{"formula": "complexation reaction [Hf(OH)4(H2O)2] + C7H6O2 ⇌ [Hf(C7H5O2)(OH)3(H2O)2] + H2O in aqueous medium", "case": "ligand, in any protonation state: benzoate", "xc": "r2SCAN-D4/SMD//B3LYP-D4 with no outer waters", "remark": "not checked against measurements, and ωB97M-V/SMD's mean absolute error on binding constants is 9.3 log units", "log_10 K (25 °C)": 4.4}
{"formula": "the first transition state in the aqueous cleavage of the Si-N bond of Si(NH2)3-NH2 (a cluster model of silicon nitride) by OH⁻", "case": "4 further explicit waters, etchant at 1 mol/L, associative path; at this point: Si-O forms", "xc": "B3LYP-D4/C-PCM", "length of the Si–N bond to the leaving group [Å]": 1.730, "imaginary frequency (absolute value) [cm^-1]": 126, "r(Si–O, forming) [Å]": 2.554, "entering group–reaction centre–leaving group angle [°]": 80}
{"formula": "HfSiO4", "sg": "I41/amd, #141", "case": "P substituting for Si complexed with P substituting for Si, charge 0, C1 symmetry, atom: the defect's P with the shorter distance to its nearest O, with 4 O as neighbours", "xc": "DFT (r2SCAN)", "remark": "the structure may be metastable in r2SCAN", "highest single-atom vibrational wavenumber with all other atoms frozen [cm^-1]": 813, "Einstein wavenumber along the intermediate principal axis (all other atoms fixed) [cm^-1]": 709, "lowest vibrational wavenumber from the single-atom partial Hessian (all other atoms frozen) [cm^-1]": 701}
{"formula": "monoclinic HfO2", "sg": "P21/c, #14", "case": "Sn substituting for Hf complexed with Sn substituting for Hf, charge -1, spin 1/2, about C1 symmetry, nucleus: O with 3 Hf at 2.14 to 2.19 Å and 1 Sn at 2.30 Å, 2.3 Å from the atom with the most spin", "xc": "hybrid DFT (HSE06)", "remark": "this charge is never the stable one", "atomic p spin population ρp (PAW sphere) [electrons]": 0.066}
{"formula": "Ta4N5", "sg": "I4/m, #87", "case": "H hopping between interstitial positions, near-isotropic, value for the fastest direction, excluding tunneling", "xc": "r2SCAN + harmonic transition-state theory", "remark": "not checked against measurements", "common logarithm of the diffusion constant in m² s⁻¹ at 100 °C": -32.0, "common logarithm of the diffusion constant in m² s⁻¹ at 400 °C": -20.3, "common logarithm of the diffusion constant in m² s⁻¹ at 800 °C": -14.8, "activation energy for diffusion from the Arrhenius slope at 400 °C [eV]": 1.96, "log10 D0 (D0 in m²/s, T = 400 °C)": -5.7}
{"formula": "SiO2-covered 4H-SiC(1-100)", "case": "Si atom (bonded to 4 C at 1.88 to 1.91 Å; 3.7 Å from the defect's centre; 1.9 Å into the 4H-SiC from the interface) at interstitial H (charge -1; 5.5 Å into the 4H-SiC from the interface) in a stack", "xc": "r2SCAN ΔSCF on HSE06 geometries", "remark": "atoms' shifts narrowly missed their lab check; one small model of the interface; the frozen core made Si's shifts 12% too large in test molecules", "defect-induced shift in the Si 2p binding energy of the same atom [eV]": -0.47}
{"formula": "rutile GeO2", "case": "N substituting for O complexed with N substituting for O, charge +2, C1 symmetry, local vibrational mode: the only one found about its light atoms, mainly a stretch of N-N", "xc": "DFT (r2SCAN)", "remark": "its lab check passed, but had no case like this", "wave number within the harmonic approximation [cm^-1]": 1612, "ω_harm (¹⁴N → ¹⁵N at both defect N sites) [cm^-1]": 1558}
{"formula": "gaseous 3-hexyne", "case": "C atom (bonded to 2 C; one of 2 alike), isolated molecule", "xc": "all-electron r2SCAN ΔSCF on r2SCAN+rVV10 geometries", "carbon 1s core-electron binding energy shift (ΔCEBE) from C bonded to 4 H in gaseous CH4 [eV]": -1.03}
{"formula": "a-InGaZnO4 (low density, 5.24 g/cc)", "case": "O atom (of a hydroxyl; neighbours Ga at 1.94 Å (which has 4 O), Zn at 2.11 Å (4 O), In at 2.24 Å (6 O); H at 0.974 Å; 0.97 Å from the defect) at interstitial H (charge +1; as a hydroxyl; nearest metals Ga at 2.3 Å, Zn at 2.6 Å, In at 2.6 Å, Zn at 3.1 Å and Zn at 3.4 Å), 1 eV line broadening, absolute energy scale set by the measured peak of ZnO", "xc": "r2SCAN with half a core hole", "remark": "not checked against measurements; a learned potential made the glass", "cross section at the 1st of 2 maxima in the O K-edge NEXAFS spectrum [Mb]": 1.50, "O K-edge XAS peak cross-section (peak 2 of 2) [Mb]": 0.96}
{"formula": "wurtzite GaN co-doped with Zn (16.7% of cation sites) and Zr (16.7% of cation sites)", "case": "(0001) thin film, 0% epitaxial strain, one Ga32Zn8Zr8N48 SQS supercell, lowest unconstrained path found for ferroelectric switching of 48 f.u.", "xc": "r2SCAN+rVV10", "saddle-point volume per cation site [Å3]": 24.35, "saddle-point c/a ratio": 1.613, "calculated band gap (at the transition state) [eV]": 1.77}
{"formula": "aqueous conversion of [In(C3H4N2)2(OH)(H2O)3]²⁺ (octahedral, singlet, ligand bound by 2 ring N, protonated at ring N ×2) to [In(C3H4N2)2(OH)(H2O)4]²⁺ (pentagonal bipyramidal, singlet, ligand bound by 2 ring N, protonated at ring N ×2)", "case": "balanced by liquid water; ligand, in any protonation state: imidazole", "xc": "PBE0-D3(BJ)/SMD//B3LYP-D4 with no outer waters", "remark": "not checked against measurements", "ΔG° at 25 °C [kJ mol⁻¹]": 29.0}
{"formula": "Nb3Al", "sg": "Pm-3n", "case": "free-standing 0.46 nm thick (100) film, 3 atomic layers, both faces Al/Nb-terminated, 300 K, current along the less conductive in-plane <100> axis", "xc": "RPBE on rescaled r2SCAN geometries", "remark": "not checked against measurements; functionals differ widely on its moments", "width-normalized ballistic conductance at ΔEF = -0.2 eV [G₀/nm]": 2.87, "width-normalized ballistic conductance at ΔEF = -0.1 eV [G₀/nm]": 3.79, "width-normalized ballistic conductance at ΔEF = +0.1 eV [G₀/nm]": 4.36, "width-normalized ballistic conductance at ΔEF = +0.2 eV [G₀/nm]": 3.96}